{"formula": "Hg2As2PBr", "sg": "C2/c", "xc": "a fit to the RPA's screening (on r2SCAN's bands)", "inverse screening length μ [Å⁻¹]": 1.23}
{"formula": "MnPt2Cu", "sg": "P4/mmm", "xc": "r2SCAN", "cell volume per atom [Å3/atom]": 14.1}